| Formula | Symmetry | Case | Method | Remark | Result |
|---|---|---|---|---|---|
| Ti₂AlN | P6₃/mmc | migration of the In interstitial | RPBE on r²SCAN geometries | not checked against measurements | migration barrier (within the (001) plane) 0.92 eV; upper bound on the migration barrier (in all three dimensions) 11.50 eV; solution energy at the highest saddle (against bulk In) 3.58 eV |
| C replacing O, plus added H, near the interface of an amorphous HfO₂ layer on amorphous In₃GaZn₂O₈ | - | 2.5 Å into the a-In₃GaZn₂O₈ from interface 1 | DFT-HSE06 | one site in one model; this method missed its lab check | isotropic C-13 hyperfine coupling of the atom with the most spin (charge state +2) 72.4 MHz |
| adsorbed Al(CH₃) layer on ZrAl₃(110) (D0₂₃ structure, Al-terminated) | - | 1.47 nm² surface supercell | rev-vdW-DF2 | - | work function (0.7 per nm²) 4.16 eV; mean Bader charge per adsorbate (0.7 per nm²) 0.16 e; work function (4.1 per nm²) 4.37 eV; mean Bader charge per adsorbate (4.1 per nm²) 0.06 e; work function (5.4 per nm²) 4.31 eV; mean Bader charge per adsorbate (5.4 per nm²) 0.01 e |
| interstitial H in amorphous In-Ga-Zn oxide (In:Ga:Zn = 5:1:3) | - | 168-atom sample no. 5, Fermi level at the conduction band minimum, against ½H2 | HISS | a learned potential made the glass; not checked against measurements; includes a lasting rearrangement of the glass | formation energy at the most stable site (charge -1, as a hydroxyl beside two trapped electrons) 0.07 eV |
| CuAu-I Ga₀.₅Al₀.₅As | - | Re_Ga, chemically ordered alloy | DFT-HSE06 | - | zero phonon line (electron capture at charge +1) 1.29 eV; relaxation energy (electron capture at charge +1) 0.08 eV; emission peak if radiative (electron capture at charge +1) 1.20 eV; emission width at 300 K (electron capture at charge +1) 0.15 eV |
| cubic GaAs | - | C_As-Si_Ga pair, defect charge 0, point group C3v | HSE06 at r²SCAN's lattice | - | bond length C-Si (at the defect, 64-site cell, one k-point) 1.913 Å |
| IrAl3 | P63/mmc | Na3As-type structure, in tension along [0001], other stresses relaxed | DFT-PBEsol | - | true tensile stress (at 1% tensile strain) 3.28 GPa; true tensile stress (at 2.5% tensile strain) 7.69 GPa; true tensile stress (at 5% tensile strain) 13.8 GPa; true tensile stress (at 7.5% tensile strain) 18.6 GPa; true tensile stress (at 10% tensile strain) 22.2 GPa; true tensile stress (at 12.5% tensile strain) 24.6 GPa |
| Ir(CH₂CHCH₂)(CO)₃/Ir(100) adsorption system | - | - | detailed balance with unit sticking on optB88-vdW//rev-vdW-DF2 | the same calculation in rev-vdW-DF2 missed its lab check on binding energies | log10 of the desorption rate constant in s⁻¹ (200 °C) -33.0; log10 of the desorption rate constant in s⁻¹ (300 °C) -23.8; log10 of the desorption rate constant in s⁻¹ (400 °C) -17.4 |
| Ni₂Si | Pnma | Rh diffusion via vacancies, substitutional on the Ni site, paired with a Ni vacancy, b < a < c setting | DFT-r2SCAN | - | Bader charge of Rh (at the transition state) -0.74 e; magnetic moment of Rh (at the transition state) 0 μB; relaxation volume (at the transition state) 2.8 Å³; shortest Rh-Si distance (at the transition state) 2.37 Å; shortest Rh-Ni distance (at the transition state) 2.59 Å |
| an extra Y atom in organosilicate glass (SiCOH) with CH2 as a quarter of its bridges | - | charge +2, Fermi level at mid-gap, mean over cells' lowest sites | DD-PBE0 on r²SCAN geometries | not checked against measurements; the glass is a bond-switching model | solution energy (against a free Y atom) -3.41 eV |
| near-interface N_O in SiO₂/4H-SiC (polar faces) | - | 0.9 Å into the amorphous SiO2 from interface 1, the Si face, (0001), of 4H-SiC against SiO2, at a site bonded to 2 Si, Fermi level at the VBM of 4H-SiC, against N2 molecules and O2 molecules | DFT-HSE06 | one site in one model; its rebonding leaves an atom further out short of a bond; not checked against measurements | formation energy (charge +1) 5.37 eV |
| amorphous In-Ga-Zn-O (In:Ga:Zn = 1:3:6) | - | O atom (bonded to 1 In, 1 Ga and 2 Zn at 1.87 to 2.15 Å), non-defective cell, melt-quench realization 8 | r²SCAN with semicore states | such values missed their lab check; a learned potential made the glass | quadrupole coupling C_Q of ¹⁷O 2.57 MHz |